DFT results

Compound; Symmetry; System; Theory; Mean atomic volume [Å^3/atom]
wurtzite MgSe; P6₃mc; +0.75% axial strain in the [1-100] direction; PBEsol; 26.2
PSbY₂; P4/mmm; -; LDA; 24.6